Simulation summary

r²SCAN predicts that a neutral As vacancy in zinc-blende AlAs in F-43m (54-atom cell) (remark: doubtful: the moment doesn't fit the electron count, so bands are partly filled on this k-mesh) has a total spin moment m$_s$ of the cell of 0.747 Bohr magnetons and a largest single-site spin moment (m$_{max}$) of 0.040 Bohr magnetons.
r²SCAN predicts that a Cl-for-Te substitution (Cl$_\text{Te}$) in Cu$_3$NbS$_2$Te$_2$ in Cmm2 (1 in 8) has a total spin moment m$_s$ of the cell of 1 Bohr magnetons and a largest single-site spin moment (m$_{max}$) of 0.564 Bohr magnetons.
MGGAC predicts that a Hf-for-La substitution (Hf$_\text{La}$) in LaCuO$_3$ in Ama2 (1 in 6) has a total spin moment m$_s$ of the cell of 1 Bohr magnetons and a largest single-site spin moment (m$_{max}$) of 0.276 Bohr magnetons.
PBEsol predicts that a neutral Cl vacancy (V$_\text{Cl}$) (site 2 of 2) in Cs$_4$HCl$_2$Br in P2/m (32-atom cell) has a total spin moment m$_s$ of the cell of 1 Bohr magnetons and a largest single-site spin moment (m$_{max}$) of 0.017 Bohr magnetons.
r²SCAN gives Co substituting for Ru in RuRhNi2Al4 in P4/mmm (1 in 4) (remark: doubtful) a total spin moment m$_s$ of the cell of 2.962 Bohr magnetons.
TM predicts that a neutral Sb vacancy (V$_\text{Sb}$) (next to 4 Ga) in InGa$_4$AlSb$_6$ in P2 (24-atom cell) (remark: doubtful) has a total spin moment m$_s$ of the cell of 0.243 Bohr magnetons and a largest single-site spin moment (m$_{max}$) of 0.020 Bohr magnetons.
r²SCAN gives a neutral N vacancy (V$_\text{N}$) in BaLaNO in Pmc2$_1$ (32-atom cell) a total spin moment m$_s$ of the cell of 1 Bohr magnetons and a largest single-site spin moment (m$_{max}$) of 0.027 Bohr magnetons.
PBEsol predicts that an Ag-for-Cu substitution (Ag$_\text{Cu}$) (site 2 of 3) in γ-cupric molybdate (1 in 6) has a total spin moment m$_s$ of the cell of 1.987 Bohr magnetons and a largest single-site spin moment (m$_{max}$) of 0.536 Bohr magnetons.
PBEsol predicts that a neutral Mo vacancy (site 2 of 3) in TiMo3Se4Te4 in P3m1 (36-atom cell) (remark: doubtful) has a total spin moment m$_s$ of the cell of 0.000 Bohr magnetons.
r2SCAN+rVV10 gives a P-for-Zn substitution (P$_\text{Zn}$) in gahnite (zinc aluminate) (1 in 8) a total spin moment m$_s$ of the cell of 1 Bohr magnetons and a largest single-site spin moment (m$_{max}$) of 0.241 Bohr magnetons.
PBEsol gives a neutral Au vacancy in NaAuO2 in Cmcm (48-atom cell) a total spin moment m$_s$ of the cell of 2.931 Bohr magnetons and a largest single-site spin moment (m$_{max}$) of 0.342 Bohr magnetons.
r2SCAN+rVV10 gives a neutral Pd vacancy (V$_\text{Pd}$) (site 2 of 2) in CrPtPd$_6$ in P4/mmm (32-atom cell) (remark: doubtful) a total spin moment m$_s$ of the cell of 8.483 Bohr magnetons.